| Compound | Symmetry | Case | Theory | Quadrupole coupling eQVzz/h of ⁶⁹Ga [MHz] | Net spin on the atom (in its Voronoi cell) [electrons] |
|---|---|---|---|---|---|
| beta-Ga2O3 | C2/m | Nb on Ga's site, charge +1, spin 1/2, on the Ga site with 6 O at a mean 2.00 Å, about Cs symmetry, nucleus: Ga with 4 O at 1.82 to 1.88 Å, 3.49 Å from the atom with the most spin, mean of 2 alike | DD-PBE0 on HSE06 geometries | 18.9 | 0.001 |